DFT results

Crystal & Space group & Functional & Result \\
\hline
MgAl2TiO6 & R3, no. 146 & r²SCAN & effective mass of holes in the a–b plane 2.6 m_e; m*h,∥c 7.9 m_e \\
Zn4MnSe5 & P3m1, no. 156 & r²SCAN & effective mass of holes in the a–b plane 0.72 m_e \\
SrHgO2 & R-3m, no. 166 & r²SCAN & effective mass of holes in the a–b plane 2.8 m_e; m*h,∥c 0.91 m_e \\
suolunite (Ca2Si2O5(OH)2·H2O) & - & r²SCAN & m*h,∥c 5.2 m_e; effective mass of holes in the a direction 5.5 m_e; hole mass along the b-axis 9.3 m_e \\
YAg2F5 & Pnma, no. 62 & r²SCAN & hole mass along the b-axis 2.8 m_e; effective mass of holes in the a direction 24 m_e \\
TlMgInBr6 & P312, no. 149 & r2SCAN+rVV10 & effective mass of holes in the a–b plane 1.3 m_e; m*h,∥c 0.52 m_e \\
Mg2VWO6 & P1 & r2SCAN+U & mh at 20° to the (001) plane normal 1.5 m_e; hole effective mass at 22° from [1−11] 4.4 m_e; effective hole mass along a direction 11 degrees from the crystallographic b axis 5.9 m_e \\
NaTc12Br25 & P-1 & r2SCAN+rVV10 & hole effective mass mh* at 2° from [100] 1.4 m_e; effective hole mass along a direction 5 degrees from the crystallographic b axis 33 m_e \\
LiTlHg2S4 & I-42m, no. 121 & r2SCAN+rVV10 & effective mass of holes in the a–b plane 0.74 m_e; m*h,∥c 0.90 m_e \\
CsOsHCl6 & P-1 & r2SCAN+rVV10 & hole effective mass at 17° from [10−1] 6.3 m_e; hole effective mass at 12° from [111] 17 m_e; hole effective mass at 9° from [01−1] 30 m_e \\
BaRuPoO6 & P312, no. 149 & r²SCAN & effective mass of holes in the a–b plane 1.5 m_e \\
NaUVO6 & P21/c & r²SCAN & hole mass along the b-axis 2.4 m_e; hole effective mass mh* at 2° from [100] 3.0 m_e; mh at 2° to the (001) plane normal 6.2 m_e \\
K5PPo & P4/mmm & r2SCAN+rVV10 & effective mass of holes in the a–b plane 1.9 m_e; m*h,∥c 42 m_e \\
K2HgGeTe4 & I-42m, no. 121 & r2SCAN+rVV10 & effective mass of holes in the a–b plane 0.71 m_e; m*h,∥c 1.0 m_e \\
Tl2UO2Cl4 & C2/m, no. 12 & r2SCAN+rVV10 & hole effective mass mh* at 7° from [100] 1.0 m_e; mh at 7° to the (001) plane normal 2.4 m_e; hole mass along the b-axis 3.3 m_e \\
Rb3DyBi2Te6 & C2/m, no. 12 & r2SCAN+rVV10 & hole mass along the b-axis 0.71 m_e; effective mass of holes in the a direction 0.72 m_e; effective mass of holes along c* 20 m_e \\
Mn(SO4)F & P-1, no. 2 & r2SCAN+U & hole effective mass at 28° from [111] 3.1 m_e; hole eff. mass (9° from c) 5.3 m_e; hole effective mass at 14° from [1−10] 14 m_e \\
NaLiGa2Se4 & I-4, no. 82 & r2SCAN+rVV10 & effective mass of holes in the a–b plane 1.1 m_e; m*h,∥c 0.51 m_e \\
Ba2Ag5BiS6 & C2/m, no. 12 & r²SCAN & hole mass along the b-axis 0.81 m_e; hole effective mass mh* at 10° from [100] 2.7 m_e; mh at 10° to the (001) plane normal 6.0 m_e \\
C5H8N2O4S & P21/c, no. 14 & r2SCAN+rVV10 & hole mass along the b-axis 3.9 m_e; hole effective mass mh* at 15° from [100] 18 m_e; mh at 15° to the (001) plane normal 28 m_e \\
PbMnPuO5 & C2/c & r2SCAN+U & hole effective mass at 11° from [10−1] 2.8 m_e; hole mass along the b-axis 3.2 m_e; hole effective mass at 4° from [101] 8.2 m_e \\
cobalt(II) tantalate & P321, no. 150 & r2SCAN+U & effective mass of holes in the a–b plane 20 m_e; m*h,∥c 4.7 m_e \\
AgCdBr4 & P2/m, no. 10 & r2SCAN+rVV10 & hole mass along the b-axis 0.53 m_e; hole effective mass at 11° from [10−1] 22 m_e; hole effective mass at 3° from [101] 48 m_e \\
NaGaF4 & Pbcn & r²SCAN & hole mass along the b-axis 2.4 m_e; effective mass of holes in the a direction 8.7 m_e \\